Computed values

HSE run on hexagonal AuGeLu [P63mc], -1% uniaxial strain along [1-100] finished: computed band gap = 0.0 eV